Computed values

Calculations on LaYS2 (R-3m, No. 166) with SOGGA yield a calculated E_gap of 0.0 eV. With HSE, we obtain for Na2SnAs2 (P-3m1) a calculated E_gap of 0.0 eV.